Computed values

With r2SCAN, we obtain for Sm5Ir2O12 (C2/m) a M_tot (excl. 4f) of 0.00 μB per formula unit.

With r2SCAN, we obtain for CuSeO4 (P2_1/m) an elastic stiffness constant C44 of 27.3 GPa, an elastic stiffness constant C55 of 36.0 GPa, an elastic stiffness constant C66 of 44.7 GPa, an elastic stiffness constant C15 of 5.3 GPa, an elastic stiffness constant C25 of 8.2 GPa and an elastic stiffness constant C35 of 24.8 GPa.

Calculations on SrFeCoP2 (I-4m2) with r2SCAN yield an interband ε2 at 0.5 eV of 24, an interband ε2 at 0.75 eV of 22, an interband ε2 at 1 eV of 18, an interband ε2 at 1.25 eV of 27, an interband ε2 at 1.5 eV of 18 and an interband ε2 at 2 eV of 14.

With r2SCAN+U, we obtain for La5Ti4O15 (P21/c) a me* of 7.10 m_e.

Calculations on ordered Hf0.4Zr0.6 (C2/c) with r2SCAN yield an absorption cross section per particle volume (C_abs/V) for a small sphere immersed in water, 400 to 700 nm of 11 μm²/μm³ and an absorption cross section per particle volume (C_abs/V) for a small sphere immersed in water, 700 to 1350 nm of 3.9 μm²/μm³.

Calculations on Mn3Fe2Sn(PO4)6 (P1) with r2SCAN+U yield a density of states effective mass for electrons of 2.5 m_e, a conduction band effective density of states Nc at 300 K of 1e+20 per cm³, an energy distance to the next-lowest conduction band with the same spin orientation of 0.18 eV, an absolute energy difference between the majority- and minority-spin conduction band edges of 0.56 eV, a valence band DOS mass of 17 m_e and an effective density of states in the valence band at 300 K of 1.8e+21 per cm³.

Calculations on Ca3Mg2Cu2P4 (P-3m1) with r2SCAN yield a volume of 19.7 Å^3/atom.

With r2SCAN+U, we obtain for Fe2Pt2O7 (Fd-3m) an energy above the convex hull of 54 meV per atom, a crystallographic density Dx of 8.90 g/cm3 and a formation energy E_f calculated with spin–orbit coupling (SOC) of -1.125 eV/atom.

Calculations on HoZn3P3 (P6_3/mmc) with r2SCAN yield a me* of 0.49 m_e.

Calculations on Sr3Zn3Ga (C2/m) with r2SCAN yield a zinc 3d occupation number per atom of 10, an occupied Zn 3d band center relative to the Fermi level of -7.28 eV, a gallium 4s occupation number per atom of 1.7, an occupied Ga 4s band center relative to the Fermi level of -5.91 eV, a gallium 4p occupation number per atom of 3.5 and an occupied Ga 4p band center relative to the Fermi level of -1.65 eV.

With r2SCAN+rVV10, we obtain for RbAcHgSe3 (P2_1/m) a volume of 31.4 Å^3/atom.

With r2SCAN, we obtain for TlAg2F6 (P2_1/c) a thallium electric field gradient (Vzz) of 18.0 ×10²¹ V/m², an EFG asymmetry parameter η at the Tl site of 0.69, a silver electric field gradient (Vzz) of -9.26 ×10²¹ V/m² and an EFG asymmetry parameter η at the Ag site of 0.57.